{"compound": "LaRbF4", "space_group": "R-3m", "system": "+1.6% biaxial strain in the (0001) plane", "method": "GGA-PBE", "remark": "doubtful", "orientationally averaged effective hole mass (harmonic average) [m₀]": 4.427}
{"compound": "ordered Ga1.5Al0.5O3", "space_group": "R3", "system": "-0.75% uniaxial strain along [0001]", "method": "PET-OMat-S (machine-learned potential)", "strain energy [meV atom⁻¹]": 0.449, "uniaxial stress (tension positive) [GPa]": -2.056}
{"compound": "cubic MoC", "space_group": "Fm-3m", "method": "r²SCAN", "DOS within ~0.2 eV of E_F [states/eV per atom]": 0.621, "average band velocity magnitude at E_F [10⁵ m/s]": 6.048}
{"compound": "FePd3", "space_group": "C2/m", "method": "EAM (force field)", "remark": "without LO-TO splitting", "maximum zone-center phonon frequency (no LO-TO splitting) [cm^-1]": 233}
{"compound": "CoGe", "space_group": "Pm-3m", "method": "GGA-PBE", "net magnetic moment μ [μB per atom]": 0.43}
{"compound": "rock-salt YbSe", "space_group": "Fm-3m", "system": "+1% biaxial strain in the (001) plane", "method": "GGA-PBE", "strain energy [meV atom⁻¹]": 2.209, "mean in-plane stress (negative in compression) [GPa]": 1.391}
{"compound": "PbGeO4", "space_group": "I41md", "system": "on the lattice of PbSiO4", "method": "GGA-PBE", "remark": "doubtful: the gap is so narrow that the bands may be inverted", "orientationally averaged effective hole mass (harmonic average) [m₀]": 1.480}
{"compound": "Fe3BiLi4O8", "space_group": "R-3m", "method": "r²SCAN", "highest spin magnetic moment among all atomic sites [μB]": 4.070}